Simulation summary

Formula; Case; Theory; Remark; Sulfur–zinc bond length [Å]; r(S_surf–Si_ads) [Å]; min. accepted H-bond length (H···A, donor S) [Å]
zinc-blende ZnS(110), with one H2S for each top Zn, a third of them split into SH and H; "surface S atom (bonded to Zn, and to Si of the adsorbate; accepting 2 H bonds from S; 0.2 Å below the adsorbate-free surface's top heavy atom) beside the adsorbed product of the step S-H* + Si2Cl6 → S-Si(SiCl3)Cl2* + HCl (SiCl3 = trichlorosilyl), coverage 0.82 per nm²"; r²SCAN+rVV10; "the surface is metastable, as it has a lower form; the product may have lower forms"; 2.32; 2.06; 2.50